Computed values

compound & space group & system & functional & remark & result \\
\hline
amorphous mixed oxide of indium, gallium and zinc in the atomic proportions 1:1:2 & - & O atom (bonded to 1 In, 1 Ga and 1 Zn at 1.96 to 2.06 Å), defect-free, quenched sample 8 & HSE06 on r2SCAN geometries & such values missed their lab check; a learned potential made the glass & oxygen-17 quadrupolar coupling C_Q -3.90 MHz \\
scandium trialuminide & Pm-3m, cubic & L12 structure, in compression along [110], other stresses relaxed & r2SCAN & - & interatomic distance of the Al-Al neighbours stretched most by the load at 0% strain in compression 2.887 Å; interatomic distance of the Al-Al neighbours stretched most by the load at 0.8% strain in compression 2.890 Å; interatomic distance of the Al-Al neighbours stretched most by the load at 2% strain in compression 2.896 Å; interatomic distance of the Al-Al neighbours stretched most by the load at 4% strain in compression 2.906 Å; interatomic distance of the Al-Al neighbours stretched most by the load at 6% strain in compression 2.914 Å; interatomic distance of the Al-Al neighbours stretched most by the load at 8% strain in compression 2.921 Å \\
(101) face of α-cristobalite (SiO2) bearing 4.9 single silanols (≡Si–OH) per square nanometre & - & reaction O-Y(MeCp)2* + H2O → O-Y(MeCp)(OH)* + MeCpH (co-reactant's ligand exchange; following O-H* + Y(MeCp)3 → O-Y(MeCp)2* + MeCpH; the grafted Y is bonded to one O and one OH of the surface), 1.63 nm² cell & transition-state theory on r2SCAN+rVV10 & this method missed its lab check on barriers; the products lie above the transition state & log10 of the pseudo-first-order rate constant (s⁻¹) for reaction of a free site with the gas at 1 Torr and 300 °C 4.3; log10 of the pseudo-first-order rate constant (s⁻¹) for reaction of a free site with the gas at 1 Torr and 400 °C 4.0; log10 k for the surface reaction of the adsorbed reactant (k in s⁻¹, 100 °C) 2.6; log10 k for the surface reaction of the adsorbed reactant (k in s⁻¹, 200 °C) 4.6; log10 k for the surface reaction of the adsorbed reactant (k in s⁻¹, 300 °C) 5.9; log10 k for the surface reaction of the adsorbed reactant (k in s⁻¹, 400 °C) 6.8 \\
WF6 adsorbed on GaAs(110), with one OH on each top Ga and one H on each top As & - & coverage 0.74 per nm², intact & r2SCAN+rVV10 & the surface is metastable, as it has a lower form; at best metastable, as a reacted form is lower in r2SCAN+rVV10 & q_ads (Bader, net) -0.34 e; change in vacuum level on adsorption 0.57 eV \\
ruthenium & P63/mmc, hexagonal & interstitial C paired with Cu substituting for Ru, 96-site supercell, 4.48 Å apart, sharing 1 host neighbour, C beside 6 Ru & r2SCAN & not checked against measurements & binding energy (positive for attraction) 0.059 eV \\
rutile (titanium dioxide) & - & iridium substituting for titanium, charge 0, spin 1/2, about C2h symmetry, nucleus: Ti with 6 O at 1.92 to 1.99 Å, 3.59 Å from the atom with the most spin, mean of 4 alike & r2SCAN on HSE06 geometries & - & N↑ − N↓ in the atom's Voronoi cell 0.006 electrons \\
amorphous indium-zinc oxide (2:1 In:Zn) & - & In atom (bonded to 6 O at 2.11 to 2.40 Å), defect-free, quenched sample 7 & HSE06 on r2SCAN geometries & such values missed their lab check, which had only other elements; a learned potential made the glass & indium-115 quadrupolar coupling C_Q -150 MHz \\
an O vacancy near the interface of SiO2 on Si0.75Ge0.25(001) strained to Si & - & 0.4 Å into the amorphous SiO2 from interface 1, at a site bonded to 2 Si & HSE06 & one site in one model; one charge is only metastable; this method missed its lab check; includes rebonding & position of the vertical +2 → +1 level above the top of the valence band of Si0.75Ge0.25 0.39 eV; reorganization energy in the final charge state, q = +2 → +1 0.42 eV; configuration-coordinate difference ΔQ between the +2 and +1 charge states 11.2 amu^½ Å \\